Simulation summary

When Sn2Ge5Pb (P3m1, trigonal) is calculated with PET-OMat-S (machine-learned potential), the formation enthalpy is 0.10 eV/atom. We ran DFT-PBE on MoTaTi2Si4 (Pmm2, orthorhombic) (+1.5% biaxial strain in the (001) plane) and found that its V/N is 15.3 Å^3/atom. When InTlS3 (R3m, rhombohedral) (+2% biaxial strain in the (0001) plane, other dimensions held) is calculated with PBE+D3(BJ), the E_strained − E_unstrained is 7.502 meV/atom and the mean in-plane stress σ∥ (positive = tensile) is 2.706 GPa. We ran DFT-PBE on Al4GaPAs4 (R3m, rhombohedral) (+2% biaxial strain in the (0001) plane) and found that its computed VBM–CBM gap is 1.00 eV. We ran PET-OMat-S+D3(BJ) (machine-learned potential) on BiSbS3 (Cm, monoclinic) and found that its V/N is 24.8 Å^3/atom. We ran DFT-r2SCAN on NbZrB4 (P6/mmm, hexagonal) (on the lattice of TiNbB4) and found that its elastic tensor component C33 is 633.8 GPa, its elastic tensor component C44 is 343.9 GPa, its VRH Poisson's ratio is 0.194, its longitudinal sound velocity vl (polycrystalline) is 10.44 km s⁻¹, its transverse acoustic velocity vT in polycrystalline form is 6.435 km s⁻¹ and its Debye temperature from elastic constants is 1021 K. When SnPbSeTe (P4/mmm, tetragonal) is calculated with DFT-PBE, the computed VBM–CBM gap is 0.00 eV. We ran AM05 on HfTaMoSi6 (P2) (+1.2% biaxial strain in the (100) plane) and found that its computed VBM–CBM gap is 0.00 eV. We ran DFT-r2SCAN on VInBa2O6 (P4/mmm, tetragonal) and found that its formation enthalpy is -2.65 eV/atom. We ran MACE-MPA-0 (machine-learned potential) on CoVHf2 (P4/mmm, tetragonal) (remark: without LO-TO splitting) and found that its maximum zone-center phonon frequency (no LO-TO splitting) is 200 cm-1. When SnGe3SSe3 (Pm, monoclinic) (at 1 GPa) is calculated with rev-vdW-DF2, the computed VBM–CBM gap is 0.54 eV. We ran DFT-PBE on YCoGa5 (P4/mmm) and found that its length of lattice vector a is 4.230 Å, its length of lattice vector c is 6.835 Å, its theoretical density is 6.740 g/cc and its avg. NN distance rNN is 2.624 Å. Measurements on it find a = 4.218, c = 6.805 Å (HoCoGa5 type).